We ran HSE06 hybrid DFT on ferrous metasilicate (FeSiO3) [C2/c, monoclinic] and found that its calculated band gap is 3.18 eV.
When AuBiSe [P3m1, trigonal] is calculated with HSE06 hybrid DFT, the calculated band gap is 0.00 eV.
We ran HSE06 hybrid DFT on SrCoO3 [Pna21] and found that its calculated band gap is 2.91 eV.
We ran HSE06 hybrid DFT on Tl2HgS [R3m, rhombohedral] and found that its calculated band gap is 0.00 eV.
When ZrFr2Br6 [Fm-3m, cubic] is calculated with HSE06 hybrid DFT, the calculated band gap is 3.90 eV.
When Zn5TiHf2 [I4/mmm, tetragonal] is calculated with r2SCAN meta-GGA, the calculated band gap is 0.00 eV.
We ran HSE06 hybrid DFT on SnPu2Cl8 [C2/m, monoclinic] and found that its calculated band gap is 3.22 eV.
When Cu2PbCs2Br6 [C2/m, monoclinic] is calculated with HSE06 hybrid DFT, the calculated band gap is 2.72 eV.